Calculated properties

Ca₅Ag₂Al in Fmmm, no. 69, Si_Al, on 1 of 4 sublattice sites
functional: vdW-DF-cx
remark: doubtful: it includes the strain energy of another functional's geometry
substitution energy: -0.5 eV

(100)-oriented ordered Cd₀.₅Hg₀.₅S surface in P4̄m2, no. 115, t_film = 18.6 Å
functional: HSE
E_surf: 0.3 J m-2

Ti₅MnIr₆ in Immm, no. 71, Pd_Ir (13-fold site), on 1 of 12 sublattice sites
functional: r²SCAN
substitution energy: 0.8 eV

TiCu₇Al₅ in C2, no. 5, Si_Al (next to 6 Cu), on 1 of 10 sublattice sites
functional: r²SCAN
substitution energy: 0.2 eV

(100)-oriented ScAlGe surface in P4/nmm, no. 129, t_film = 3.9 Å
functional: r²SCAN+SOC
E_surf: 1.3 J m-2

SmTlS₂ in R3̄m, no. 166, Bi_Sm, on 1 of 7 sublattice sites
functional: r²SCAN
remark: doubtful: it includes the strain energy of another functional's geometry
substitution energy: 2.8 eV

(010)-oriented WSi₂C₃ surface in Imm2, no. 44, t_film = 14.3 Å
functional: HISS
work function φ: 5.5 eV

CeNi₂Si₂ in I4/mmm, no. 139, neutral V_Si, 25-atom host supercell
functional: r²SCAN+rVV10
density of electronic states g(E) within roughly 0.4 eV on either side of the Fermi level: 1.456 states/eV per atom

Ca2Ru3O8 in P1, V substituting for Ru (site 2 of 3), 1 in 6
functional: HSE
theoretical largest energy gap near the Fermi level: 1.561 eV
theoretical HOMO-LUMO gap: 1.561 eV
total spin magnetic moment of the cell: 5 Bohr magnetons
highest spin moment of any atom: 1.301 Bohr magnetons

(001)-oriented Au₅Ag₂ surface in C2/c, no. 15, t_film = 7.5 Å
functional: r²SCAN
E_surf: 1.1 J m-2

FeCo₇ in Fm3̄m, no. 225, Ru_Fe, on 1 of 4 sublattice sites
functional: r²SCAN
density of electronic states g(E) within roughly 0.4 eV on either side of the Fermi level: 0.678 states/eV per atom
spin polarization P close to the Fermi level: -57.84 %
highest spin moment of any atom: 2.941 Bohr magnetons

Sc₂HfP₂ in P4/mbm, no. 127, Te_P, on 1 of 16 sublattice sites
functional: GGA-PBEsol
density of electronic states g(E) within roughly 0.4 eV on either side of the Fermi level: 0.686 states/eV per atom

Fr2AsOF5 in I4mm, (100) surface, 6.4 Å film
functional: GGA-PBEsol
E_surf: 0.1 J m-2

ordered Hf₀.₇₅Ti₀.₂₅S₂ in R3̄m, no. 166, freestanding sheet, layer count 3
functional: HSE06+D3
E_vac − E_VBM: 6.8 eV

EuBrI in Pnma, no. 62, neutral Iᵢ, 24-atom host supercell
functional: GGA-PBEsol
total spin magnetic moment of the cell: 55 Bohr magnetons
highest spin moment of any atom: 6.845 Bohr magnetons

(110)-oriented Ba₂MgAu surface in P4/mmm, no. 123, t_film = 5.7 Å
functional: PET-OMat-S (machine-learned potential)
E_surf: 0.3 J m-2

(311)-oriented PtIn₂ surface in Fm3̄m, no. 225, t_film = 9.6 Å
functional: GGA-PBEsol
work function φ: 4.4 eV

LaCr6S8 in R-3, Cl substituting for S (3-fold site), 1 in 16
functional: rVV10
density of electronic states g(E) within roughly 0.4 eV on either side of the Fermi level: 0.412 states/eV per atom

ordered CdSe₀.₁₂₅Te₀.₈₇₅ in Pmm2, no. 25
functional: mBJ
effective mass of electrons: 0.15 mₑ

ZnRhF₆ in R3̄, no. 148, Bi_Rh, on 1 of 4 sublattice sites
functional: HISS
remark: doubtful
theoretical largest energy gap near the Fermi level: 2.390 eV

Ta₂NbW₃ in Cmmm, no. 65
functional: GGA-PBEsol
formation energy from the elements: -0.1 eV atom⁻¹

ordered PbSe₀.₇₅Te₀.₂₅ in Imm2, no. 44, Sb_Pb (site 2 of 3), on 1 of 16 sublattice sites
functional: HSE
remark: doubtful: it includes the strain energy of another functional's geometry
substitution energy: 1.6 eV

Rh₃Bi₂S₂ in R3̄m, no. 166, neutral V_Bi (6-fold site), 28-atom host supercell
functional: WC
density of electronic states g(E) within roughly 0.4 eV on either side of the Fermi level: 0.578 states/eV per atom

AgCu₄F₈ in C2/m, no. 12, neutral V_Cu (site 2 of 2), 26-atom host supercell
functional: r²SCAN
total spin magnetic moment of the cell: 6.827 Bohr magnetons
highest spin moment of any atom: 0.783 Bohr magnetons

Mg5In2Ga in I4/mmm, (100) surface, 4.5 Å film
functional: GGA-PBEsol
density of electronic states g(E) within roughly 0.2 eV on either side of the Fermi level: 0.500 states/eV per atom

Pd3PtSe8 in R-3
functional: MACE-MPA-0 (machine-learned potential)
volume: 20 Å³ per atom

Hf2Zr5MoC4N4 in Fmm2, close pair
functional: GGA-PBEsol
remark: doubtful: the reference from which the result counts may be unsound
pair association energy (negative favors association): 0.534 eV

PbClI in P4/nmm, (100) surface, 11.8 Å film
functional: r²SCAN
E_vac − E_VBM: 6.8 eV

BaPdSn3, (100) film, about 10 Å thick, with Ni for the outermost Pd
functional: HSE
remark: doubtful
density of electronic states g(E) within roughly 0.2 eV on either side of the Fermi level: 0.385 states/eV per atom

In₂NP in P3m1, no. 156, Te_P (site 1 of 2), on 1 of 8 sublattice sites
functional: MACE-MPA-0 (machine-learned potential)
substitution energy: 0.3 eV

Sc2Ag3Ga2 in C2/m, Hg substituting for Ga, 1 in 8
functional: HSE
substitution energy: 0.8 eV

Hf₃Ir₂Au₃ in P6̄2m, no. 189, Li_Au, on 1 of 9 sublattice sites
functional: PET-OMAD-S (machine-learned potential)
substitution energy: 0.5 eV